Calculated properties

## CoF₆Hf in #225
r²SCAN+rVV10 results
remark: doubtful: the run may have ended in a false, metastable or unconverged electronic or spin state
density of states within about 0.4 eV of the Fermi level: 0.517 states/eV per atom
spin polarisation near the Fermi level: -100 %

## MgRh2Al in P4/mmm
v2-sregTM results
density of states within about 0.4 eV of the Fermi level: 0.305 states/eV per atom

## SrPdCuAsSb in Cmme, P substituting for As, 1 in 6
BEEF-vdW results
density of states within about 0.4 eV of the Fermi level: 0.440 states/eV per atom

## AuGa₆Y in #123, neutral Y antisite on the Ga site (next to 5 Ga), 32 atoms per supercell
HSE06 results
density of states within about 0.4 eV of the Fermi level: 0.266 states/eV per atom

## CrFe₃V₄ in #123, neutral Fe antisite on the Cr site, 32 atoms per supercell
PBEsol results
density of states within about 0.4 eV of the Fermi level: 1.164 states/eV per atom
spin polarisation near the Fermi level: 35.37 %
net spin moment of the cell: 7.311 μB
largest spin moment on one atom: 0.974 μB

## MoSi2-type PdTi₂ in #139
optB88-vdW results
density of states within about 0.4 eV of the Fermi level: 0.811 states/eV per atom

## AsC₂Hf₄Sb in #187, Nb replacing Hf (site 1 of 2), 1 in every 16 substituted
WC results
density of states within about 0.4 eV of the Fermi level: 0.415 states/eV per atom

## Ag₅PdSn₂ in #156, Li replacing Ag (site 3 of 5), Li doping level: 20%
r²SCAN-L results
density of states within about 0.4 eV of the Fermi level: 0.331 states/eV per atom